When monoclinic Sr5Zn4 (C2/m, monoclinic) is calculated with DFT-r2SCAN, the reflectance at a wavelength of 450 nm is 56 %, the reflectance at a wavelength of 550 nm is 67 %, the reflectance at a wavelength of 633 nm is 70 % and the reflectance at a wavelength of 650 nm is 71 %.
When tetragonal La5ZnGa4 (P4/mmm, tetragonal) is calculated with DFT-r2SCAN, the reflectance at a wavelength of 450 nm is 62 %, the reflectance at a wavelength of 550 nm is 63 %, the reflectance at a wavelength of 633 nm is 58 % and the reflectance at a wavelength of 650 nm is 59 %.
We ran DFT-r2SCAN on cubic Ca4Rh7P6 (Im-3m, cubic) and found that its reflectance at a wavelength of 450 nm is 49 %, its reflectance at a wavelength of 550 nm is 60 %, its reflectance at a wavelength of 633 nm is 50 % and its reflectance at a wavelength of 650 nm is 49 %.
We ran DFT-r2SCAN on PdPtZn6 (P4/mmm) and found that its reflectance at a wavelength of 450 nm is 55 %, its reflectance at a wavelength of 550 nm is 59 %, its reflectance at a wavelength of 633 nm is 75 % and its reflectance at a wavelength of 650 nm is 76 %.
We ran DFT-r2SCAN on rhombohedral Sc2Zr3 (R-3m, rhombohedral) and found that its reflectance at a wavelength of 450 nm is 49 %, its reflectance at a wavelength of 550 nm is 52 %, its reflectance at a wavelength of 633 nm is 57 % and its reflectance at a wavelength of 650 nm is 57 %.
When monoclinic Ca3Au3Al (C2/m, monoclinic) is calculated with DFT-r2SCAN, the reflectance at a wavelength of 450 nm is 55 %, the reflectance at a wavelength of 550 nm is 60 %, the reflectance at a wavelength of 633 nm is 68 % and the reflectance at a wavelength of 650 nm is 69 %.
We ran DFT-r2SCAN on orthorhombic Fe6AlSi5 (Immm, orthorhombic) and found that its reflectance at a wavelength of 450 nm is 43 %, its reflectance at a wavelength of 550 nm is 50 %, its reflectance at a wavelength of 633 nm is 44 % and its reflectance at a wavelength of 650 nm is 44 %.
When Ac2Sc2Ge2C (I4/mmm) is calculated with DFT-r2SCAN, the reflectance at a wavelength of 450 nm is 39 %, the reflectance at a wavelength of 550 nm is 41 %, the reflectance at a wavelength of 633 nm is 44 % and the reflectance at a wavelength of 650 nm is 45 %.
When Hf4Al3 (P6/mmm) is calculated with DFT-r2SCAN, the reflectance at a wavelength of 450 nm is 57 %, the reflectance at a wavelength of 550 nm is 61 %, the reflectance at a wavelength of 633 nm is 63 % and the reflectance at a wavelength of 650 nm is 63 %.
We ran DFT-r2SCAN on NiCu (P-3m1) and found that its reflectance at a wavelength of 450 nm is 64 %, its reflectance at a wavelength of 550 nm is 67 %, its reflectance at a wavelength of 633 nm is 68 % and its reflectance at a wavelength of 650 nm is 68 %.
When tetragonal MnCoIr6 (P4/mmm, tetragonal) is calculated with DFT-r2SCAN, the reflectance at a wavelength of 450 nm is 73 %, the reflectance at a wavelength of 550 nm is 70 %, the reflectance at a wavelength of 633 nm is 70 % and the reflectance at a wavelength of 650 nm is 70 %.
When orthorhombic ScPd8Sb2 (Immm, orthorhombic) is calculated with DFT-r2SCAN, the reflectance at a wavelength of 450 nm is 53 %, the reflectance at a wavelength of 550 nm is 54 %, the reflectance at a wavelength of 633 nm is 56 % and the reflectance at a wavelength of 650 nm is 57 %.
When tetragonal BaPdSnSi2 (I4mm, tetragonal) is calculated with DFT-r2SCAN, the reflectance at a wavelength of 450 nm is 53 %, the reflectance at a wavelength of 550 nm is 51 %, the reflectance at a wavelength of 633 nm is 49 % and the reflectance at a wavelength of 650 nm is 49 %.
We ran DFT-r2SCAN on monoclinic La2PdAu2 (C2/m, monoclinic) and found that its reflectance at a wavelength of 450 nm is 38 %, its reflectance at a wavelength of 550 nm is 45 %, its reflectance at a wavelength of 633 nm is 54 % and its reflectance at a wavelength of 650 nm is 56 %.
We ran DFT-r2SCAN on cubic WFe4Ir (F-43m, cubic) and found that its reflectance at a wavelength of 450 nm is 58 %, its reflectance at a wavelength of 550 nm is 65 %, its reflectance at a wavelength of 633 nm is 63 % and its reflectance at a wavelength of 650 nm is 63 %.
When trigonal Zr3MoRh2 (P-3m1, trigonal) is calculated with DFT-r2SCAN, the reflectance at a wavelength of 450 nm is 54 %, the reflectance at a wavelength of 550 nm is 53 %, the reflectance at a wavelength of 633 nm is 58 % and the reflectance at a wavelength of 650 nm is 59 %.